Computed values

the gas-phase dissociative ionization e⁻ + NEtMe2 → CH2NMe2⁺ + CH3 + 2 e⁻, parent molecule: ethyldimethylamine by B2GP-PLYP-D3(BJ)//ωB97X-D3(BJ) (remark: this method's mean absolute error is over its lab check's limit) -> reaction threshold energy from thermochemistry at 0 K 8.77 eV
gas-phase reaction In(SiMe3)Cl2 → InCl2 + SiMe3 by a collision-limit estimate on r²SCAN-D4//PBE0-D3(BJ) (remark: not checked against measurements) -> log10 of the upper limit to the high-pressure-limit rate constant (s⁻¹) at 200 °C -9.9, log10 of the upper limit to the high-pressure-limit rate constant (s⁻¹) at 300 °C -4.9, log10 of the upper limit to the high-pressure-limit rate constant (s⁻¹) at 400 °C -1.5
zinc-blende GaP (space group F-43m), Ru on Ga's site, net spin 2 μB at charge -1 and 3 μB at charge -2 by r2SCAN meta-GGA (remark: the spin is unsure; such values missed their lab check) -> lattice relaxation energy in charge state -1, starting from the relaxed structure of charge state -2 0.16 eV, S (q = -1, from the q = -2 geometry) 7.6, effective vibrational quantum ħΩ at charge -1 along the generalized coordinate Q between charge states -1 and -2 18 meV, lattice relaxation energy in charge state -2, starting from the relaxed structure of charge state -1 0.15 eV, S (q = -2, from the q = -1 geometry) 7.4, effective vibrational quantum ħΩ at charge -2 along the generalized coordinate Q between charge states -1 and -2 18 meV
[Pb(C2H3N3)(H2O)5]2+ (solvent: water), distorted pentagonal pyramidal, singlet, ligand bound by 1 ring N, protonated at ring N; ligand, in any protonation state: 1,2,4-triazole by ωB97M-V/SMD//B3LYP-D4 with no outer waters -> Pb partial atomic charge (IAO) 1.28 e, intrinsic atomic orbital charge on the 1,2,4-triazole ligand 0.22 e, mean IAO charge of the aqua ligands 0.10 e, maximum hydrogen IAO charge 0.423 e
gas-phase reaction InF3(OH2) → InF3 + H2O by a collision-limit estimate on CCSD(T)//PBE0-D3(BJ) (remark: not checked against measurements) -> log10 of the upper limit to the high-pressure-limit rate constant (s⁻¹) at 200 °C 5.9, log10 of the upper limit to the high-pressure-limit rate constant (s⁻¹) at 300 °C 7.7, log10 of the upper limit to the high-pressure-limit rate constant (s⁻¹) at 400 °C 9.0
amorphous HfO2 surface at a coverage of 6.7 OH per nm², C atom (bonded to 2 H and 2 C; one of 2 alike) of intact adsorbed trimethyl(pyrrolidino)silane, adsorbed at an areal density of 0.84/nm² by r²SCAN on r²SCAN+rVV10 geometries (remark: one small patch, and a learned potential made the glass) -> Q_Bader of C (ground state) 0.06 e, q_Bader(C) with the core hole (hole charge included) -1.07 e, Bader electron gain ΔN of the adsorbate in response to core ionization (overestimates the transferred charge) 0.10
2-atom aluminum cluster on the (111) surface of copper, minimum-energy configuration found, non-reacted with the surface by RPBE (remark: the same calculation in r2SCAN+rVV10 missed its lab check) -> energy gain per atom on clustering of isolated adatoms (positive if clustering is favorable) 0.16 eV, reaction energy for cluster(N) → cluster(N−1) + isolated adatom, all adsorbed 0.33 eV, per-atom energy with the bulk metal as zero 0.36 eV, per-atom atomization energy of the supported cluster, to free atoms and the bare surface 2.80 eV
ZB GaAs, Au(Ga) center, defects of charge -2, ignoring scattering from mobile carriers by r²SCAN + T-matrix and Boltzmann transport (remark: this method missed its lab check on dopants that give free carriers; the defect's scattering is probably a little low) -> threshold defect concentration (10% decrease in lattice thermal conductivity κ_lat, 300 K) 4e+18 cm⁻³, threshold defect concentration (50% decrease in lattice thermal conductivity κ_lat, 300 K) 1e+20 cm⁻³
CH3C(C)CH* dissociation into CH3CC* and CH* on Ru(10-11) by rev-vdW-DF2 (remark: not checked against measurements) -> reaction energy for separately adsorbed reactants and products -0.68 eV
amorphous InGaZnO_x (In/Ga/Zn molar ratio 1/1/2), O atom (bonded to 2 In and 2 Zn at 2.12 to 2.17 Å), no defects, quench #2 by r²SCAN with semicore states (remark: such values missed their lab check; a learned potential made the glass) -> ¹⁷O quadrupole coupling C_Q (eQV_zz/h) 3.80 MHz
the (212) twin boundary in MnP-type NiSi by RPBE (remark: not checked against measurements) -> grain boundary energy 0.921 J/m²
ferroelectric LiNbO3 (space group R3c), Cu on Li's site by DD-RSH-CAM (remark: a charge may not be stable; this method missed its lab check on levels) -> emission FWHM at 300 K for electron capture in charge state +2 0.79 eV
free-standing (001) slab of monoclinic (P21/c) ZrO2 with 6 cation layers, 2 NH3 adsorbed on each surface per 27 Å² cell by r²SCAN+rVV10 (remark: not checked against measurements) -> surface energy per unit area (mean of both faces, relative to the crystal and free NH3 at 0 K) 0.42 J/m², energy measured from the monoclinic (P21/c) bulk and a reservoir of free NH3 at 0 K 116.8 meV per cation, ΔE per adsorbed NH3 with respect to the clean film (negative when adsorption is favored) -1.179 eV
β-Si3N4, Cr(Si) center, charge -2, spin 2, about Cs symmetry, nucleus: N with 2 Si at 1.65 to 1.66 Å and 1 Cr at 1.94 Å, 1.94 Å from the atom with the most spin by HSE06 hybrid DFT -> nitrogen-14 hyperfine interaction tensor eigenvalue closest to zero -3.19 MHz, nitrogen-14 hyperfine interaction tensor eigenvalue with the middle absolute value -3.52 MHz, A(¹⁴N) principal value (largest in magnitude) -3.75 MHz, part of the ¹⁴N hyperfine constant a_iso due to core-electron spin polarization 0.13 MHz
an isolated pair of neutral Fe and Ru atoms, lowest electronic state found, relative to the separate atoms by scalar-relativistic Hartree-Fock (remark: not checked against measurements) -> energy relative to the separated atoms at R = 0.25 Å 11584.9 eV, energy relative to the separated atoms at R = 0.3 Å 7454.2 eV, energy relative to the separated atoms at R = 0.35 Å 5000.2 eV, energy relative to the separated atoms at R = 0.4 Å 3481.3 eV, energy relative to the separated atoms at R = 0.45 Å 2484.2 eV, energy relative to the separated atoms at R = 0.5 Å 1821.4 eV
reaction 2 CoCp(CO)2(g) + 1/2 Si2Cl6(g) + 5/2 H2(g) → Co2Si(s) + 2 CpH(g) + 4 CO(g) + 3 HCl(g) by ωB97M(2) with measured sublimation enthalpies and rev-vdW-DF2's formation energy of the solid (remark: the same calculation in ωB97M-V missed its lab check) -> ΔH_298K for the reaction 6.68 eV
an extra Al atom in densified amorphous SiO2, charge 0, mean over cells' lowest sites by PBEsol on r²SCAN geometries (remark: not checked against measurements; the glass is a bond-switching model) -> solution energy with bulk aluminum as the reference state 1.92 eV, E_sol (ref. free Al atom) -1.88 eV
ionization of [WO2Cl2(H2O)2] in water to its conjugate base [WO2Cl2(OH)(H2O)]⁻ and H⁺ by PBE0-D3(BJ)/SMD//B3LYP-D4 with 12 explicit outer waters (remark: the same calculation in ωB97M-V/SMD missed its lab check; the method's mean absolute error on like measurements is 2.2 log units) -> pK_a at 25 °C -3.1
an extra Zn atom in amorphous AlN, charge +2, Fermi level at mid-gap, mean over cells' lowest sites by DD-PBE0 on r²SCAN geometries (remark: not checked against measurements; a learned potential made the glass) -> E_sol (ref. free Zn atom) -0.04 eV
α-cristobalite SiO2(101) with 4.9 single silanols per nm², Cl atom (in ClH3MoO3; bonded to Mo) of the adsorbed product of the step O-MoCl2(OH)2* + H2O → O-MoCl(OH)3* + HCl (earlier: MoCl5 binds at O-H and loses Cl as HCl, then H2O replaces the grafted group's Cl with OH, releasing HCl (twice)), coverage 0.61 per nm² by HSE06 ΔSCF on r²SCAN+rVV10 geometries (remark: not checked against measurements; the product may have lower forms) -> Cl 2p3/2 core-level shift with respect to H-bound Cl in gaseous HCl -3.30 eV
dissociation of adsorbed CH3CCH into adsorbed CH2CCH and H on the N/Ti-terminated TiN(100) surface by RPBE//rev-vdW-DF2 -> apparent activation barrier, referenced to the gas-phase reactant 1.30 eV
the reaction CH3CH(CH3)NC(CH3)NC(CH3)CH3* → CH3CH(CH3)NC(CH3)NC(CH2)CH3* + H* on Al/Ni-terminated NiAl(110) by harmonic transition-state theory on RPBE//rev-vdW-DF2 -> log10 of the site-normalized backward rate constant in s⁻¹ at unit coverages, 300 °C 5.1, base-10 logarithm of the reactive sticking coefficient at 300 °C -17.7
tungsten cluster (4 atoms) on α-phase Al2O3(0001) (fluorinated, 15.3 μ-F per nm²), minimum-energy configuration found, non-reacted with the surface by DFT (PBEsol) (remark: the same calculation in r2SCAN+rVV10 missed its lab check) -> energy gain per atom on clustering of isolated adatoms (positive if clustering is favorable) 4.34 eV, reaction energy for cluster(N) → cluster(N−1) + isolated adatom, all adsorbed 6.14 eV, per-atom energy with the bulk metal as zero 4.79 eV, per-atom atomization energy of the supported cluster, to free atoms and the bare surface 4.36 eV, fragmentation energy, N → 2 + 2 atoms, both fragments adsorbed 6.60 eV
first transition state in the aqueous cleavage of the Si-N bond of SiH-NH at a corner of the cage Si4(NH)6, whose other corners bear H (a cluster model of silicon nitride) by HF with H3O⁺, 3 further explicit waters, etchant at 1 mol/L, its parts already together, associative path; at this point: Si-F forms and 3 H transfers by B3LYP-D4/C-PCM -> Si–N_LG distance (LG: leaving group) 1.893 Å, magnitude of the imaginary wavenumber 157 1/cm, forming Si–F bond distance 2.334 Å, entering group–reaction centre–leaving group angle 172 deg